Simulation summary

PBE gives Ba4 O1 S3 in No. 221 (remark: doubtful: it includes the strain energy of another functional's geometry) a mixing energy relative to BaS and BaO in the Fm-3m structure of 124.3 meV atom⁻¹.